Calculated properties

[LDA] Li5InN2Te [P4/mmm, tetragonal]: lowest ω_opt(Γ) (< 0 if imaginary) = 103.2 cm-1
[LDA] RuNiSi2 [P21]: formation energy per atom = -0.68 eV/atom